Formula, Space group, Theory, Result, experiment
tin monotelluride (SnTe), Pnma, evGW0 from r2SCAN, least direct gap by evGW0 1.04 eV, SnTe (Fm-3m): band gap 0.3 eV (0 K)
Ga3PtTh, I4mm, r2SCAN+rVV10, shear modulus 53 GPa; Young's modulus 138 GPa, -